## AuIn2Sn2Sb [R-3m]
DFT-PBEsol results
mean atomic volume: 25 Å3/atom

## Al6PAs5 [C2, monoclinic], neutral vacancy on the Al sublattice (site 1 of 3), simulation box of 48 atoms
DFT-r2SCAN results
net μ_spin per cell: 3 μB
largest on-site spin moment: 0.374 μB

## rubidium iron molybdate [P-3, trigonal], (10-10)-oriented surface, film thickness 14.8 Å
DFT-r2SCAN results
remark: not the ground state
E_vac − E_CBM: 4.9 eV

## SrPt4Ge2 [P42/mnm, tetragonal], neutral vacancy on the Sr sublattice, simulation box of 28 atoms
DFT-PBEsol results
density of states within about 0.4 eV of the Fermi energy: 0.387 states/eV per atom

## CaAuIn [Pnma, orthorhombic], (100)-oriented surface, film thickness 7.3 Å
r²SCAN+D4 results
electron work function: 2.8 eV

## W4Mn [I4/m, tetragonal], (100)-oriented surface, film thickness 3.4 Å
DFT-r2SCAN results
net magnetic moment μ: 0.6 μ_B/atom

## YZrSe3 [P21/m], (010) surface, 5.7 Å film
DFT-HSE06 results
density of states within about 0.2 eV of the Fermi energy: 0.313 states/eV per atom

## Au3Sn2Sb, (110)-oriented film, ~13 Å thick, indexed on the ordered crystal's axes
DFT-r2SCAN results
remark: doubtful
density of states within about 0.2 eV of the Fermi energy: 0.420 states/eV per atom

## Mg3MnO4 [I4/mmm]
DFT-PBEsol results
remark: not the ground state
formation enthalpy: -2.4 eV per atom

## C54 titanium disilicide [Fddd, orthorhombic], (110)-oriented surface, film thickness 4.1 Å
optB88-vdW results
remark: doubtful
electron work function: 4.0 eV
expt.: TiSi2 (Fddd): work function 3.95 eV

## InGa2B2As5 [Cm, monoclinic], neutral vacancy on the As sublattice (site 1 of 5), 30-atom supercell, elemental reference states
r²SCAN+D4 results
remark: doubtful: it includes the strain energy of another functional's geometry
defect formation energy: 0.6 eV

## SnHgSe2 [R3m, rhombohedral]
DFT (LDA) results
bulk elastic modulus: 21 GPa

## UWN4 [P4/mmm, tetragonal]
HSEsol results
calculated VBM–CBM gap: 0.0 eV

## Y3Rh2Sn, (101)-oriented film, ~10 Å thick, indexed on the ordered crystal's axes, outermost Rh replaced by Co
DFT-PBEsol results
density of states within about 0.2 eV of the Fermi energy: 0.686 states/eV per atom

## Al2GaN3 [Immm]
DFT-PBEsol results
mean atomic volume: 9 Å3/atom

## boron monoselenide [R3m, rhombohedral], 2D sheet, 2-layer stack
HSE06+D3 results
E_vac − E_CBM: 2.7 eV

## Cs3Au2Br [P4/mmm], (110) surface, 5.9 Å film
PET-OMat-S (machine-learned potential) results
surface energy σ: 0.1 J/m^2

## Sc5Co [C2/m, monoclinic]
DFT-r2SCAN results
density of states within about 0.2 eV of the Fermi energy: 1.200 states/eV per atom

## Rb4ZnCdPbSn [Cm]
DFT-PBEsol results
G_Hill: 6.51 GPa
polycrystalline Young's modulus (Hill): 16.79 GPa
highest phonon frequency at q = 0 for the cell used in the calculation: 206.3 cm⁻¹
formation energy referenced to the Amm2 phases of Rb4Zn2PbSn and Rb4Cd2PbSn: 1.869 meV atom⁻¹
polycrystalline Poisson's ratio ν (Hill average): 0.290
polycrystalline longitudinal sound velocity: 2.226 km/s

## Hf3Ti3Ge2Si [P31m, trigonal]
mBEEF results
density of states within about 0.4 eV of the Fermi energy: 0.602 states/eV per atom

## SrCu2O3 [Cmmm, orthorhombic], Bi substitutional on Cu, 1-in-12 replacement
DFT-PBEsol results
density of states within about 0.4 eV of the Fermi energy: 0.296 states/eV per atom

## MgPd2Cu [P4/mmm, tetragonal], neutral C interstitial, simulation box of 32 atoms
HISS results
density of states within about 0.4 eV of the Fermi energy: 0.206 states/eV per atom

## Cu3PS2Se2 [Pmn21], Br substituting for Se (site 1 of 2), 1 in 8
DFT-r2SCAN results
substitutional energy: 0.4 eV

## CaYIr, (110)-oriented film, ≈7 Å thick, Ca → La substitution at the outermost Ca sites
SCAN+rVV10 results
density of states within about 0.2 eV of the Fermi energy: 1.101 states/eV per atom